Calculated properties

Q: What does r2SCAN ΔSCF give for a Ga atom (neighbours O at 1.87, 1.88 and 1.90 Å; H at 1.55 Å; nearest metal Zn at 2.83 Å; 1.55 Å from the defect) at an O vacancy holding two H (charge 0; as two H on metals; the missing O was bonded to 3 Ga; nearest metals Ga at 2.1 Å, Ga at 2.3 Å, Ga at 2.9 Å, Zn at 3.0 Å and Ga at 3.2 Å) in amorphous In-Ga-Zn-O (In:Ga:Zn = 1:4:1) (remark: not checked against measurements; a learned potential made the glass; includes a lasting rearrangement of the glass)?
A: The ΔE<sub>B</sub>(Ga 2p) with respect to the pristine-film Ga average is -0.14 eV.

Q: What does r2SCAN ΔSCF give for a Ga atom (with a share of the trapped electrons; neighbours O at 1.88, 1.92 and 1.95 Å; nearest metal Ga at 2.49 Å; 4.66 Å from the defect) at interstitial H (charge -1; as a hydroxyl; nearest metals Ga at 2.4 Å, Ga at 2.5 Å, Ga at 2.6 Å, Ga at 2.6 Å and Ga at 2.9 Å) in amorphous ternary oxide containing gallium and zinc in a mole ratio of 5 to 1 (remark: not checked against measurements; a learned potential made the glass; metals trap two of the electrons; includes a lasting rearrangement of the glass; without the cell's charged background, about 0.2 eV higher per unit of positive charge)?
A: The ΔE<sub>B</sub>(Ga 2p) with respect to the pristine-film Ga average is -0.16 eV.